Compound, Space group, System, Method, Remark, Result
clean (001)-oriented C54 TiSi2 surface, -, "Cl atom (bonded to Ti of the surface; one of 2 alike) of reacted SiH2Cl2 (split into SiH2 (on Si and Ti) and 2 × Cl (on Ti)), areal coverage of 0.64 per square nanometer", r²SCAN ΔSCF on r²SCAN+rVV10 geometries, "not checked against measurements; the thin slab distorts; the surface is metastable, as it has a lower form; other products may be lower", "ΔE_B(Cl 2p3/2) relative to Si-bonded Cl in SiH2Cl2 gas with the surface's pre-adsorption work function added -4.70 eV; Cl 2p3/2 initial-state shift vs. Si-bound Cl in SiH2Cl2(g), adsorbate-free surface work function added -1.66 eV; final-state effect on the Cl 2p3/2 core-electron binding energy shift from Cl bonded to Si in gaseous SiH2Cl2, with energy scales aligned by adding the adsorbate-free surface's work function -3.04 eV"
CH3CH2CH2CH2(ads) → CH3CH2CH2CH(ads) + H(ads) on hexagonal MoSi2(10-11) (Si termination), -, -, RPBE//rev-vdW-DF2, not checked against measurements, reaction energy with each species adsorbed separately -0.06 eV
rock salt Al0.75Sc0.25N with Zr on 12.5% of the cation sites and compensating vacancies on 4.17% of the cation sites, -, "stress-free, one quasi-random Al28Sc12Zr6N48 cell", r²SCAN+rVV10, -, cell volume normalized per cation site 19.39 Å³
the gas-phase reaction Rh(C5Me5)(CO)2 → Rh(CO)2 + C5Me5, -, -, a collision-limit estimate on PBE0-D3(BJ), not checked against measurements, log10 of the upper limit to the high-pressure-limit rate constant (s⁻¹) at 200 °C -17.0; log10 of the upper limit to the high-pressure-limit rate constant (s⁻¹) at 300 °C -10.3; log10 of the upper limit to the high-pressure-limit rate constant (s⁻¹) at 400 °C -5.6
magnesia, Fm-3m, "under (111)[-1-12] shear, all other stress components relaxed", DFT (r2SCAN), not checked against measurements; in r2SCAN an instability sets in before the peak, shear strain (engineering) at peak stress 28 %
quartz (silicon dioxide), P3_221, "Be dopant on a Si site, charge -1, spin 1/2, about C1 symmetry, nucleus: O with 2 Si at 1.61 to 1.63 Å, 4.8 Å from the atom with the most spin", hybrid DFT (HSE06), -, isotropic hyperfine parameter a for ¹⁷O -7.95 MHz; electron–nuclear dipolar coupling constant T for ¹⁷O (A∥ = A_iso + 2T) -3.91 MHz; C_Q(¹⁷O) -5.60 MHz; quadrupolar asymmetry parameter η_Q 0.09; spin density integrated over the atom's Voronoi cell 0.021 electrons; s-orbital spin population in the atom's PAW sphere 0.001 electrons
the gas-phase reaction CH3OH → CH2OH + H, -, -, rev-vdW-DF2//PBE0-D3(BJ), not checked against measurements, reaction enthalpy at 298 K 393.5 kJ mol⁻¹
aqueous cleavage of the Si-O bond of SiF2-O in the ring SiF2O(SiH2O)2 (a cluster model of strained SiO2) by HF with H3O⁺, -, "reactants plus 3 explicit H2O, preformed etchant complex conc. 1 M, associative mechanism", r²SCAN-D4/SMD//B3LYP-D4, this method missed its lab check, "free energy of the pre-reaction complex with respect to the isolated reactants at 25 °C 24.2 kJ mol⁻¹; ΔG‡(TS1) vs. separated reactants (Si–F formation + H transfer, 25 °C) 60.5 kJ mol⁻¹; G_rel of the 1st intermediate (adduct, T = 25 °C, referenced to separated reactants) 50.1 kJ mol⁻¹; relative Gibbs energy of the adduct INT2 (25 °C, separated reactants as zero) 37.6 kJ mol⁻¹; Gibbs free energy of the product complex relative to the separated reactants at 25 °C 13.0 kJ mol⁻¹"
(0001)-oriented 4H-SiC with a single OH attached to every outermost silicon atom, -, "intact adsorbed AlCl3, areal coverage of 1.02 per square nanometer", r²SCAN on r²SCAN+rVV10 geometries, an idealized termination, vacuum-level shift upon adsorption (vs. the adsorbate-free surface) 1.79 eV
fcc Cu(100) with surface roughness modeled by 0.75 monolayer of extra Cu atoms at randomly chosen lattice positions, -, "arithmetic mean, n = 2 samples, simulation cell 102 Å² in area", PBEsol + Boltzmann transport, the same calculation in r2SCAN missed its lab check, "fraction of drift momentum lost in surface scattering, 1 - p (0 if specular) 0.433; excess resistivity × film thickness per surface, thick-film limit 4.96 μΩ cm nm"
IGZO, P2/m, "W dopant on an In site next to a native O interstitial, ordered cations, ground-state configuration in each charge state", hybrid DFT (HSE06), not checked against measurements, "lowest diagonal component of the elastic dipole tensor in its principal axes, for charge state +3 and a Fermi level at the valence band edge (positive if it swells the crystal) -0.3 eV; elastic dipole tensor, middle principal component, q = +3, E_F at VBM, positive if the defect expands the lattice 11.9 eV; largest elastic dipole eigenvalue at charge +3, Fermi energy at the valence-band maximum (positive if the lattice expands) 28.8 eV"
the gas-phase dissociative electron attachment e⁻ + GaMe(NEt2) → GaMe + NEt2⁻, -, -, B2GP-PLYP-D3(BJ)//ωB97X-D3(BJ), not checked against measurements, thermodynamic energy threshold E_thr at 0 K 0.94 eV